First-principles data

a (11-20)-oriented Ba2NiP surface (space group No. 160) (6.1 Å thick) was studied in DFT-PBEsol, where its calculated energy band gap equals 0.00 eV.
Within HISS, a (0001)-oriented Nb3W surface (space group No. 166) (5.6 Å thick) is found to have a calculated energy band gap of 0.00 eV.